Simulation summary

pair of neutral Ar and Cu atoms in vacuum, lowest electronic state found, relative to the separated-atom limit by scalar-relativistic Hartree-Fock (remark: not checked against measurements) => interatomic potential at 1.8 Å 3.175 eV, interatomic potential at 2 Å 1.777 eV, interatomic potential at 2.2 Å 1.134 eV, interatomic potential at 2.4 Å 0.806 eV, interatomic potential at 2.6 Å 0.617 eV, interatomic potential at 2.8 Å 0.481 eV
pair of neutral C and La atoms in vacuum, lowest electronic state found, relative to the separated-atom limit by scalar-relativistic CCSD(T) (remark: not checked against measurements) => interatomic potential at 1.2 Å 19.05 eV, interatomic potential at 1.3 Å 9.481 eV, interatomic potential at 1.4 Å 3.583 eV, interatomic potential at 1.5 Å -0.024 eV, interatomic potential at 1.6 Å -2.189 eV
pair of neutral Sr and I atoms in vacuum, lowest electronic state found, relative to the separated-atom limit by scalar-relativistic ωB97M-V (remark: not checked against measurements) => interatomic potential at 2.4 Å -1.057 eV, interatomic potential at 2.6 Å -2.371 eV
pair of neutral Zr and Sn atoms in vacuum, lowest electronic state found, relative to the separated-atom limit by scalar-relativistic MP2 (remark: not checked against measurements) => interatomic potential at 1.6 Å 20.84 eV, interatomic potential at 2 Å 2.327 eV, interatomic potential at 2.2 Å -0.438 eV, interatomic potential at 2.4 Å -1.322 eV
pair of neutral Te and Au atoms in vacuum, lowest electronic state found, relative to the separated-atom limit by scalar-relativistic r2SCAN (remark: not checked against measurements) => interatomic potential at 0.9 Å 535.1 eV, interatomic potential at 1 Å 339.7 eV, interatomic potential at 1.1 Å 216.9 eV, interatomic potential at 1.2 Å 139.1 eV, interatomic potential at 1.3 Å 88.86 eV, interatomic potential at 1.4 Å 56.23 eV
pair of neutral Cd and Tl atoms in vacuum, lowest electronic state found, relative to the separated-atom limit by scalar-relativistic r2SCAN (remark: not checked against measurements) => interatomic potential at 0.9 Å 517.7 eV, interatomic potential at 1 Å 331.2 eV, interatomic potential at 1.1 Å 216.0 eV
an isolated pair of neutral Na and La atoms, lowest electronic state found, relative to the separate atoms by scalar-relativistic PBE0 (remark: not checked against measurements) => interatomic potential at 1.1 Å 72.06 eV, interatomic potential at 1.2 Å 51.56 eV, interatomic potential at 1.3 Å 37.50 eV, interatomic potential at 1.4 Å 27.39 eV, interatomic potential at 1.5 Å 19.89 eV, interatomic potential at 1.6 Å 14.25 eV
pair of neutral B and Pb atoms in vacuum, lowest electronic state found, relative to the separated-atom limit by scalar-relativistic CCSD(T) (remark: not checked against measurements; lacks spin-orbit coupling, which matters here) => interatomic potential at 1.4 Å 9.090 eV, interatomic potential at 1.5 Å 5.077 eV, interatomic potential at 1.6 Å 2.396 eV, interatomic potential at 1.8 Å -0.449 eV, interatomic potential at 2 Å -1.851 eV
pair of neutral S and Bi atoms in vacuum, lowest electronic state found, relative to the separated-atom limit by scalar-relativistic ωB97M-V (remark: not checked against measurements; lacks spin-orbit coupling, which matters here) => interatomic potential at 1.6 Å 11.41 eV, interatomic potential at 1.8 Å 2.031 eV, interatomic potential at 2 Å -1.885 eV, interatomic potential at 2.2 Å -3.093 eV
pair of neutral Ru and Tl atoms in vacuum, lowest electronic state found, relative to the separated-atom limit by scalar-relativistic r2SCAN (remark: not checked against measurements; lacks spin-orbit coupling, which matters here) => interatomic potential at 1.8 Å 8.390 eV, interatomic potential at 2 Å 2.005 eV, interatomic potential at 2.2 Å -0.576 eV, interatomic potential at 2.4 Å -1.432 eV
pair of neutral P and Tc atoms in vacuum, lowest electronic state found, relative to the separated-atom limit by scalar-relativistic PBE0 (remark: not checked against measurements) => interatomic potential at 1.8 Å -1.850 eV, interatomic potential at 2 Å -3.070 eV
pair of neutral S and Se atoms in vacuum, lowest electronic state found, relative to the separated-atom limit by scalar-relativistic CCSD(T) (remark: not checked against measurements) => interatomic potential at 0.4 Å 1980.9 eV, interatomic potential at 0.45 Å 1465.4 eV, interatomic potential at 0.5 Å 1093.4 eV, interatomic potential at 0.6 Å 602.9 eV, interatomic potential at 0.7 Å 353.9 eV, interatomic potential at 0.8 Å 222.4 eV